DFT results

Task: estimate the r2SCAN+rVV10//rev-vdW-DF2 result for the reaction H2O2* → 2 OH* on Rh(111) precovered with 1.3 hfac per nm² (1.57 nm² cell, hfac: hexafluoroacetylacetonate) (remark: the same calculation in rev-vdW-DF2 missed its lab check on clean surfaces' barriers; the saddle is mainly another motion than the bond's breaking; the slab's lower magnetic state isn't used; the clean surface's value is doubtful; the clean surface's cell may differ in width).
Answer: energy of the transition state less that on the clean surface, both relative to the gas -0.45 eV